DFT results

amorphous Al2O3 on amorphous SiO2, Al atom (bonded to 3 O at 1.80 Å; 1.8 Å from the defect's centre; 2.2 Å into the amorphous Al2O3 from the interface) at an O vacancy (charge +1; spin moment 1 μB; 2.6 Å into the amorphous Al2O3 from the interface) in a stack | HSE06 ΔSCF (remark: atoms' shifts narrowly missed their lab check; one small model of the interface; the mean of any spin-split line; the frozen core made Al's shifts 12% off in test molecules; not converged with the cell's size) | Al 2p core-electron binding energy shift (ΔCEBE), zeroed at the interior average of the amorphous Al₂O₃ film without the defect: 0.20 eV
2H-aluminum nitride, nearest-neighbor V_{Al}–Y_{Al} pair, charge -3, atom: Al with 4 N at 1.77 to 1.92 Å, 3.2 Å from the defect | PBEsol ΔSCF on r²SCAN geometries (remark: such values missed their lab check, which had only other elements) | Al 2p core-electron binding energy shift (ΔCEBE) relative to the pristine lattice: -1.66 eV